First-principles data

crystal, symmetry, functional, result
Yb3Co2H12, P-3m1, DFT (r2SCAN), "sizes of spin moments (with spin-orbit coupling, Yb) 0.12 μB; sizes of spin moments (with spin-orbit coupling, Co) 0.18 μB; net spin moment (with spin-orbit coupling) 0.10 μB per formula unit"
TlBi2CrO6, R3, r2SCAN+U, "sizes of spin moments (with spin-orbit coupling, Cr) 2.45 μB; net spin moment (with spin-orbit coupling) 2.99 μB per formula unit"